- bond scission of adsorbed BH$_{2}$ that gives BH* and H* on rhodium (111): RPBE//rev-vdW-DF2 (remark: not checked against measurements) Δ$_{r}$E for separately adsorbed species -0.15 eV